Within DFT (r2SCAN), the (100) surface of Y4BiTe3 (space group I4/mmm) (6.1 Å film) is found to have an E_vac − EF of 3.38 eV.

Within hybrid DFT (HSE06), In2Te (010) (space group Cmcm) (19.4 Å film) (remark: doubtful) is found to have an E_vac − EF of 4.48 eV.

Y3Cu2 (100) (space group Cmmm) (4.4 Å film) was studied in DFT (PBEsol), where its E_vac − EF equals 3.10 eV.

A film with its surfaces parallel to the (10-10) planes of ScRuIn (about 11 Å thick (on the ordered crystal's own axes), with Si for the outermost In) was studied in hybrid DFT (HSE06), where its E_vac − EF equals 4.13 eV.

CeAl2Ge2 (11-20) (space group P-3m1) (8.5 Å film) was studied in optB86b-vdW+SOC, where its E_vac − EF equals 3.93 eV.

CaYO4 (010) (space group Cm) (3.7 Å film) was studied in DFT (r2SCAN), where its E_vac − EF equals 5.03 eV.

Fe2Co2PtNi (10-10) (space group P-3m1) (14.0 Å film) was studied in BEEF-vdW, where its E_vac − EF equals 4.60 eV.

Within BEEF-vdW, a film with its surfaces parallel to the (110) planes of Co2PtNi2 (about 7 Å thick (on the ordered crystal's own axes), with Pd for the outermost Pt) is found to have an E_vac − EF of 4.99 eV.

Sc3Zn2Ga (11-20) (space group P-3m1) (4.7 Å film) was studied in BEEF-vdW, where its E_vac − EF equals 3.80 eV.

Within DFT (r2SCAN), Mg2Tl (10-10) (space group P-62m) (7.0 Å film) is found to have an E_vac − EF of 3.91 eV.

A film with its surfaces parallel to the (100) planes of TiCoPtGa (about 10 Å thick, with Al for the outermost Ga) was studied in HISS, where its E_vac − EF equals 4.37 eV.

Within DFT (r2SCAN), Tb2Pd2In (100) (space group P4/mbm) (3.8 Å film) (remark: doubtful: the cell isn't fully relaxed) is found to have an E_vac − EF of 3.00 eV.